rev-vdW-DF2 gives CoCl_ad on the CoAl(110) facet terminated by both Al and Co and already bearing H adatoms at an areal density of 6.6 nm⁻² (slab area 0.91 × 10⁻¹⁴ cm² per cell) a shortest bond from adsorbate Co to surface Co of 2.25 Å, a shortest Co-Al distance (adsorbate Co, surface Al) of 2.58 Å and a Co-Cl bond length of the adsorbed species of 2.09 Å.